First-principles data

With DFT-PBEsol, we obtain for Mo on W's site next to a vacancy of W in W in Im-3m (in the lowest form on its migration path) (remark: a rival form or path lies close; this method missed its lab check) a principal value of the isotropic elastic dipole tensor, P (positive = expansive) of -11.7 eV.
Calculations on non-polar orthorhombic (Pbcn) HfO2 with Al on 6.25% of the cation sites and W on 3.12% of the cation sites (stress-free, one quasi-random Hf29Al2WO64 cell) with DFT-r2SCAN (remark: not checked against measurements) yield an E − E_Pca2_1 of -13.6 meV per formula unit.
With DFT-r2SCAN, we obtain for a Bᵢ center in tetragonal Ta (tantalum) in P4₂/mnm (energetically preferred site, surrounded by 7 Ta, B chemical potential set by rhombohedral α-B) (remark: this method missed its lab check on heats of solution) an E_sol (no ZPE) of -0.43 eV.
Calculations on the reaction Co(CH2CHCH2)(CO)3* → Co(CO)3* + CH2CHCH2* on Si-terminated CoSi2(111) precovered with 6.1 I per nm² (1.49 nm² cell) with harmonic transition-state theory on optB88-vdW//rev-vdW-DF2 (remark: the same calculation in rev-vdW-DF2 missed its lab check on clean surfaces' barriers; the barrier may be far too high, as the path may not begin at the reactant's lowest pose; the layer rearranges into a higher form than its reference, and a lower one may exist; the search may have missed a lower arrangement of the layer; a lower path may have been missed; may be too fast, as any rise to the separated fragments isn't counted) yield a log10 of the forward rate coefficient in s⁻¹ at 200 °C of -10.2, a log10 of the forward rate coefficient in s⁻¹ at 300 °C of -6.4, a log10 of the forward rate coefficient in s⁻¹ at 400 °C of -3.8 and a log₁₀ of the reaction probability per gas-surface collision at 300 °C, without blocking by the layer of -18.8.
Calculations on gaseous NbF4(NHtBu) (name: (tert-butylamido)tetrafluoroniobium) with ωB97M-V//ωB97X-D3(BJ) (remark: not checked against measurements) yield an ionisation energy (vertical) of 10.11 eV, an E(neutral) − E(anion) with both at the neutral equilibrium geometry of 1.15 eV, an electron affinity (adiabatic) of 1.75 eV and a vertical photodetachment energy of the anion of 2.29 eV.
With r2SCAN + T-matrix and Boltzmann transport, we obtain for a Cuᵢ center in alpha-gallium oxide in R3̄c (q = +1, defect density 1×10²⁰ cm⁻³, without phonon-carrier scattering) (remark: this method missed its lab check on dopants that give free carriers; the defect's scattering is probably a little low; rough, as an atom is too loosely held to be harmonic) a κ_lat perpendicular to c at 300 K of 13.2 W m⁻¹ K⁻¹ and a phonon thermal conductivity parallel to the c-axis at T = 300 K of 14.0 W m⁻¹ K⁻¹.
With DD-RSH-CAM, we obtain for an As_Zn center in cubic Zn₄SeS₃ in P4̄3m (ordered alloy) a PL band width W(300 K) for hole capture by the 0 state of 0.50 eV.
Calculations on the reaction HF* → F* + H* on Al/Ru-terminated RuAl(110) with harmonic transition-state theory on r2SCAN+rVV10//rev-vdW-DF2 (remark: the same calculation in rev-vdW-DF2 missed its lab check on barriers; the slab's lower magnetic state isn't used) yield a log10 of the forward rate coefficient in s⁻¹ at 200 °C of 10.4, a log10 of the forward rate coefficient in s⁻¹ at 300 °C of 10.6, a log10 of the forward rate coefficient in s⁻¹ at 400 °C of 10.8, a log10 of the reverse rate constant in s⁻¹ at 300 °C, per site at unit coverages of -0.7 and a log10 γ at 300 °C, γ = reaction probability per gas-surface collision of -0.5.
Calculations on an ordered monolayer of the amine C8H19N (R-NH2 → RNH2*, R = octyl) on clean Cu(110) (packing density 4.46 molecules/nm², 2 per supercell) with BEEF-vdW on rev-vdW-DF2 geometries (remark: not checked against measurements; a thicker slab binds a little more weakly) yield an energy of reaction per attached molecule starting from the unfunctionalised substrate and the gas (negative if downhill) of -0.93 eV.
Calculations on the reaction Ni(EtCp)2* → Ni(EtCp)* + (EtCp)* on Ni/Si-terminated NiSi(111) precovered with 1.3 (EtCp) per nm² (1.54 nm² cell) with RPBE//rev-vdW-DF2 (remark: DFT didn't follow the whole path; the clean surface's cell may differ in width; the clean surface's value is doubtful) yield a change in apparent activation energy relative to the clean surface, both measured from the gas phase of 0.58 eV.
With HSE06 ΔSCF on r2SCAN geometries, we obtain for an O atom (of a hydroxyl; neighbours Zn at 2.18 Å (which has 6 O), In at 2.20 Å (3 O), In at 2.28 Å (6 O); H at 1.001 Å; 1.0 Å from the defect) at interstitial H (charge -1; as a hydroxyl; nearest metals Zn at 2.2 Å, In at 2.4 Å, In at 2.6 Å, In at 2.8 Å and Ga at 3.3 Å) in amorphous mixed oxide of indium, gallium and zinc in the atomic proportions 2:3:1 (remark: a learned potential made the glass; metals trap two of the electrons, and in HSE06 such forms are almost never as stable as charge +1; without the cell's charged background, about 0.2 eV higher per unit of positive charge) a ΔBE(O 1s) relative to the O mean in the defect-free film of 0.81 eV.
Calculations on a C_Mg center in orthorhombic MgZnO₂ in Pmc2₁ (ordered alloy) with DFT-r2SCAN yield a QTAIM charge of the C atom with the defect in the +2 charge state of 1.95 e and a QTAIM charge of the C atom with the defect in the 0 charge state of 1.22 e.
With DFT-r2SCAN, we obtain for In2O3 in Ia-3 (bixbyite-type structure, in shear on (011) along [1-11], other stresses relaxed) (remark: not checked against measurements; earlier instabilities weren't tested) a shear strain (engineering) at peak stress of 24.5 %.
With HSE06 on r2SCAN geometries, we obtain for a Ga atom (bonded to 4 O at 1.81 to 1.89 Å) (the lower in coupling of 2 such) in amorphous In-Ga mixed oxide with a molar In-to-Ga ratio of 1:5 (melt-quench model no. 4, without defects) (remark: such values missed their lab check; a learned potential made the glass) a nuclear quadrupole coupling constant C_Q of ⁷¹Ga of 18.4 MHz.
With binary-encounter-Bethe (BEB) theory on Hartree-Fock orbitals with an ωB97M-V threshold, we obtain for gaseous ScCl2(NHtBu) (name: (tert-butylamido)dichloroscandium) (remark: not checked against measurements) a ⟨σ_ion v⟩ for Maxwellian electrons at kT_e = 2 eV of 4e-16 m³/s, a ⟨σ_ion v⟩ for Maxwellian electrons at kT_e = 3 eV of 3.6e-15 m³/s, a ⟨σ_ion v⟩ for Maxwellian electrons at kT_e = 5 eV of 2.6e-14 m³/s and a ⟨σ_ion v⟩ for Maxwellian electrons at kT_e = 10 eV of 1.4e-13 m³/s.
With rev-vdW-DF2, we obtain for an ordered monolayer of the phosphonic acid C11H26NO3P (R-PO(OH)2 → RPO3H* + H*, R = 11-aminoundecyl, H* on a surface anion) on pristine (110) surface of rutile SnO₂ (packing density 4.66 molecules/nm², 2 per supercell) (remark: this kind of calculation missed its lab check; sensitive to the slab's thickness; such changes were mostly too negative; not every molecule is bonded to the surface; a proton has passed between the heads, so the equation gives their average form) a ΔWF upon coating (vacuum-level offset, band bending not included) of -1.77 eV.
With optB88-vdW//rev-vdW-DF2, we obtain for the reaction Hf(NH2)Cp2Cl* + H* → Hf(NH2)Cp2* + HCl* on Hf/N-terminated HfN(100) (remark: the same calculation in rev-vdW-DF2 missed its lab check; the path may rise further; the barrier may be far too high, as the path may not begin at the reactant's lowest pose; only an estimate, as no saddle converged; a reactant or product has no intact minimum) an energy barrier measured from the isolated adsorbed reactants of 4.10 eV.
Calculations on the reaction 1/2 H2(g) → H(surface) on H-adsorbed wurtzite ZnO(101̄0) (6.0 atoms/nm², initially bare) (surface area of 1.34 nm² per cell) with r2SCAN+rVV10 (remark: not checked against measurements) yield an average reaction energy from zero to this coverage of -0.34 eV and an average reaction energy from 4.5 per nm² to this coverage of -0.33 eV.
Calculations on the band of the symmetric C-H stretch of CH2 bonded to C and Zn (one mode per cell) at the reacting site after the step ZnEt2 → ZnEt* + Et* on clean Ir(111) (in-plane cell area of 1.0 nm²) with r2SCAN+rVV10 (remark: such values missed their lab check in r2SCAN+rVV10; noisy force constants; the product may have lower forms) yield an ω_harm of 3019 cm^-1, an anharmonic wavenumber ν̃_anh (Morse approximation) of 2887 cm^-1 and a harmonic band position after H → D exchange of 2192 cm^-1.
With optB86b-vdW on r2SCAN geometries, we obtain for vacancy-assisted Ir migration in hexagonal TaN (tantalum nitride) in P6̄2m (Ta-site substitutional–vacancy pair, vacancy also on the Ta site) (remark: the same calculation in r2SCAN missed its lab check; may not be converged with the cell's size) an E_a for diffusion at constant c_v of 3.49 eV.
With harmonic transition-state theory on rev-vdW-DF2, we obtain for the elementary step Si₂H₆* → SiH₃SiH₂* + H* on tetragonal WSi₂(112) (Si termination) with CO pre-adsorbed at 9.6 per nm² (in-plane cell area 1.24 nm²) (remark: this method missed its lab check on clean surfaces' barriers; the layer has a lower arrangement that the search missed; the surface itself rearranges; counts from the reactant's rearranged layer; the search may have missed a lower arrangement of the layer; may include a further rebuilding of the surface; the layer is metastable) a log₁₀ of the reaction probability per gas-surface collision at 300 °C, without blocking by the layer of -15.7.
Calculations on near-interfacial V_O defect with one N atom added, a-HfO₂ on a-InGa₃Zn₂O₈ (d_int = 0.2 Å (in a-HfO₂, from interface #1)) with HISS (remark: one site in one model; includes a wider rearrangement of the stack; the same calculation in HSE06 missed its lab check) yield a defect level (+5/+4) above E_V of a-InGa₃Zn₂O₈ of 2.32 eV.
With RPBE, we obtain for Pt diffusion along the coincident-site Rh(111)/SiO₂(0001) heterointerface (O-terminated α-quartz SiO₂) (13:4 lattice match, 13.9° rotation, strains of -1.5% and -1.5% in SiO₂) (remark: the same calculation in r2SCAN missed its lab check; an idealized interface) an activation energy for diffusion along [1̄01] (including any defect formation energy) of 2.19 eV, an activation energy for diffusion along [12̄1] (including any defect formation energy) of 2.19 eV, a minimum activation energy over directions, referenced to bulk diffusion of -1.17 eV and a minimum Q_gb plus segregation energy, relative to lattice diffusion of -1.34 eV.
Calculations on Zn on Si's site next to interstitial Na in diamond cubic Si in Fd-3m (charge 0, spin 1/2, about Cs symmetry, nucleus: Si with 4 Si at 2.33 to 2.35 Å, 3.86 Å from the atom with the most spin) with PBEsol on HSE06 geometries (remark: probably depends on the cell's size) yield an integrated spin magnetization in the atom's Voronoi volume of 0.022 electrons.
Calculations on an O vacancy holding two H (charge +2) in amorphous Ga-Zn mixed oxide with a molar Ga-to-Zn ratio of 1:2 with DFT-r2SCAN (remark: not checked against measurements; a learned potential made the glass; with the core hole its sign may differ; some sites include a lasting rearrangement of the glass) yield a site-to-site 1σ variation in the initial-state O 1s CLS for 7 sites, each an average over O within 4 Å of the defect other than hydroxyl O, relative to the same atoms without the defect of 0.09 eV.
Calculations on the second transition state in the aqueous oxidation of the Si-Si bond of SiF3-Si(SiH3)2GeH3 (a cluster model of SiGe) by HO2⁻ (3 further explicit waters, etchant at 1 mol/L, multistep oxidation; at this point: Si-O forms, Si-Si breaks, O-O breaks and H transfer) with B3LYP-D4/C-PCM yield an internuclear distance of the scissile Si–Si bond to the leaving group of 2.488 angstrom and an absolute value of the imaginary frequency of 430 cm^-1.
With G0W0@ωB97X-D3(BJ)//ωB97X-D3(BJ), we obtain for gaseous HfCp(NMe2)2 (name: (cyclopentadienyl)bis(dimethylamido)hafnium) (remark: not checked against measurements) a binding energy of occupied level 19, counted from the highest, with levels of like energy grouped of 26.7 eV, a binding energy of occupied level 20, counted from the highest, with levels of like energy grouped of 26.9 eV, a binding energy of occupied level 21, counted from the highest, with levels of like energy grouped of 38.9 eV and a binding energy of occupied level 22, counted from the highest, with levels of like energy grouped of 39.2 eV.
Calculations on a C atom (in CO; bonded to O, and to O and C of the surface) of reacted CO (turned into C2H3O (with CH3 from the slab, on O)) on α-cristobalite SiO2(101) with 4.9 OCH3 per nm² (coverage 0.61 per nm²) with r2SCAN ΔSCF on r2SCAN+rVV10 geometries (remark: not checked against measurements; other products may be lower; less sure, as electrons probably drifted into a level that the hole pulls down) yield a C 1s binding energy shift relative to C bonded to O in gas-phase CO of -2.57 eV and a screening contribution to the C 1s binding energy shift with respect to C bound to O in gaseous CO of -2.91 eV.
Calculations on the Cl-decorated (112̄3)[11̄00] symmetric tilt grain boundary in hcp Ru (on Ru sites, solute coverage 1.21 atoms/nm²) with LAK + Landauer transport (remark: the same calculation in r2SCAN missed its lab check on pure metals' clean boundaries; may not be converged) yield a ΔRA relative to the clean boundary of 0.031 fΩ m², a specific resistance (resistance × area) of 0.687 fΩ m², an average reflection probability R of 54.6 % and a conductance per area from the Landauer formula of 0.7943 ×10¹⁵ S/m².
Calculations on a bilayer of WSiGeN4 (N-Ge-N-W-N-Si-N from the bottom) on WSiGeN4 (N-Si-N-W-N-Ge-N from the bottom) sliding from AbBcBbA BaAcAaB to AbBcBbA CbBaBbC stacking (stacking notation starts at the bottom, capitals mark anions) with optB86b-vdW (remark: not checked against measurements) yield a lattice constant set equal to that of the freestanding monolayer of 2.957 angstrom and a peak interlayer shear stress (out of AbBcBbA BaAcAaB stacking) of 958 MPa.
Calculations on a N_O center in cubic yttrium oxide in Ia3̄ (M_tot = 1 μ_B at q = 0, M_tot = 0 μ_B at q = -1) with DD-r2SCAN (remark: the host also self-traps holes; such values missed their lab check) yield a PL band width W(0 K) for hole capture by the -1 state of 0.54 eV.
With r2SCAN + harmonic transition-state theory, we obtain for migration of the B interstitial in cubic Nb (niobium) in Im3̄m (remark: this method missed its lab check on diffusivities) a log10 of the diffusion coefficient in m²/s at 100 °C of -18.1, a log10 of the diffusion coefficient in m²/s at 400 °C of -13.0, a log10 of the diffusion coefficient in m²/s at 800 °C of -10.6, an activation energy for diffusion from the Arrhenius slope at 400 °C of 0.86 eV and a log₁₀ of the diffusivity prefactor in m²/s at 400 °C of -6.6.